According to r2SCAN, a nanosheet of ordered GaTe0.5Se0.5 in P3m1 (N = 3 layers) (remark: doubtful) has an electron affinity of 4.74 eV.

At the LDA level, the (0001) surface of BaPb3 in R-3m (22.6 Å film) shows a work function of 3.42 eV.

According to revPBE, In3Sn in I4/mmm (remark: doubtful: the cell and its end members may not have kept one structure) has an energy of mixing from In and Sn in the I4/mmm structure of 4.382 meV/atom.

At the r2SCAN level, the (100) surface of Ni2Si in Pnma (5.0 Å film) shows a work function of 4.85 eV. As measured, Ni2Si (Pnma) has a work function of 4.79 eV (polycrystal).

According to r2SCAN, a CoNaOTe(11-20) slab in R3m (t_film = 4.9 Å) (remark: doubtful: the cells may differ in a second way, such as a distortion that only some of them made, so their differences needn't come from the stated change) has a net moment of 0.67 μB/atom.

At the PBE+D3(BJ) level, neutral S_Se in ordered InSe0.5S0.5 in R3m (28-atom cell, μi = μi(pure element)) shows a defect formation energy of -0.25 eV.

At the rev-vdW-DF2 level, PtSSe in P3m1 shows a lattice constant a of 3.685 Å and a lattice constant c of 4.908 Å.

According to PBEsol, a Bi2EuMg2(0001) slab in P-3m1 (t_film = 15.3 Å) has a mean distance to the nearest neighbour of 2.958 Å, a distance between the film's outermost nuclei of 12.79 Å and a shortest distance between two atoms of 2.817 Å.

At the MACE-MPA-0 (machine-learned potential) level, AsNbPTa in Pmm2 shows a shear modulus (Hill average) of 113.9 GPa, a Young's modulus (Hill average) of 287.1 GPa and a Poisson's ratio (Hill average) of 0.260.

According to PBE, Al2CoPt in P4/mmm has a lattice constant a of 2.999 Å and a lattice constant c of 5.885 Å.

At the PBE level, a nanosheet of HfS2Se2Ti shows a lattice constant a of 3.601 Å, a lattice constant b of 6.230 Å and a height between the outermost atoms of 3.028 Å.

According to PBEsol, CoCu2Ni in I-4m2 has a density of states within about 0.4 eV of the Fermi level of 1.111 states/eV per atom, a spin polarisation near the Fermi level of -67.65 % and a largest spin moment on one atom of 1.518 μB.

At the HSE06@PBE level, a sheet of Sb4Se3Te3 in Pm (1 layer) (remark: doubtful) shows an electron affinity of 3.95 eV.

At the PET-OMAD-S (machine-learned potential) level, a scheelite-type NaO4Re(001) slab (t_film = 8.7 Å) shows a surface energy of 0.19 J/m2.

According to PBEsol, Sn_Sb in ordered AlP0.5Sb0.5 in R3m (site fraction 1/7) has a substitution energy of 0.98 eV.

At the rSCAN level, Al8In2P5Sb5 in Cm (remark: doubtful: it includes the strain energy of another functional's geometry) shows an energy of formation of -0.40 eV/atom.